* HfWO₄ (I4̄m2, No. 119), (100) surface plane, d_slab = 6.0 Å: PBE avg. NN distance r_NN 1.910 angstrom, vertical distance between the film's topmost and bottommost nuclei 5.981 angstrom, shortest nearest-neighbor distance 1.791 angstrom
* NbWS₄ (Cm, No. 8), 2D sheet, 1L: rev-vdW-DF2 avg. NN distance r_NN 2.427 angstrom, distance between the outermost atomic planes 3.149 angstrom, a 3.256 angstrom, unit-cell parameter b 5.651 angstrom
* ZrTa₂C₃ (Immm, No. 71), (010) surface plane, d_slab = 9.1 Å: PBE avg. NN distance r_NN 2.180 angstrom, vertical distance between the film's topmost and bottommost nuclei 6.873 angstrom, shortest nearest-neighbor distance 2.073 angstrom
* ordered Cd₀.₅Zn₀.₅Se₀.₅Te₀.₅ (R3m, No. 160), (112̄0) surface plane, d_slab = 15.3 Å: PBE avg. NN distance r_NN 2.556 angstrom, vertical distance between the film's topmost and bottommost nuclei 13.52 angstrom, shortest nearest-neighbor distance 2.407 angstrom
* Cu4OS (P-43m), (110) surface, 6.4 Å film: PBEsol avg. NN distance r_NN 1.923 angstrom, vertical distance between the film's topmost and bottommost nuclei 4.296 angstrom, shortest nearest-neighbor distance 1.870 angstrom
* Pd₂Pt₄Ge₃ (Amm2, No. 38), (010) surface plane, d_slab = 17.4 Å: LDA avg. NN distance r_NN 2.465 angstrom, vertical distance between the film's topmost and bottommost nuclei 15.58 angstrom, shortest nearest-neighbor distance 2.361 angstrom
* TaNb₂Al₉ (Immm, No. 71), (001) surface plane, d_slab = 17.2 Å: r2SCAN avg. NN distance r_NN 2.696 angstrom, vertical distance between the film's topmost and bottommost nuclei 15.33 angstrom, shortest nearest-neighbor distance 2.653 angstrom
* rhombohedral LaAlO₃, (112̄0) surface plane, d_slab = 10.8 Å: PBE avg. NN distance r_NN 1.985 angstrom, vertical distance between the film's topmost and bottommost nuclei 10.12 angstrom, shortest nearest-neighbor distance 1.825 angstrom